| formula | system | theory | remark | result |
|---|---|---|---|---|
| Hf2Si2O5N2 (amorphous) | reaction Si-N + NH3 → Si-NH2 + H-N of one molecule with one Si-N bond, attack on Si bonded to 2 O and 2 N, at one 1.78 Å bond chosen for a low-energy TS, the leaving N linked to 1 Si and 3 Hf with angles of 98°, 112° and 136° to that bond | r2SCAN on r2SCAN+rVV10 geometries | the same calculation in r2SCAN+rVV10 missed its lab check on reaction energies; a learned potential made the glass; other bonds change too; the search is unsure in glasses with a metal | product-state energy with the free molecule plus empty glass as the zero of energy (negative = more stable) -0.14 eV |
| surface decomposition of SiF3* to SiF2* + F* on the Si termination of tetragonal-phase MoSi2(112) | - | rev-vdW-DF2 | not checked against measurements | ΔE of reaction with adsorbates at infinite separation 0.02 eV |
| dissociation step *CCCCC → *CCC + *C2 on the (111) facet of Rh | - | RPBE//rev-vdW-DF2 | not checked against measurements | ΔE of reaction with adsorbates at infinite separation 0.16 eV |
| amorphous Si2N2O surface model with NH2, OH and NH groups at respective areal densities of 1.7, 3.4 and 3.4 nm⁻² | reaction O-H* + Si2H6 → O-SiH3* + SiH4, 1.18 nm² surface unit cell | optB88-vdW//r2SCAN+rVV10 | not checked against measurements; its edge-sharing tetrahedra may be unusually reactive; one patch of a glass that a learned potential made; the slab has a lower form | energy of the adsorbed products relative to the separated reactants -1.39 eV; reaction energy to the fully separated products, referenced to the separated reactants -1.09 eV; ΔE_des (gaseous product) 0.30 eV |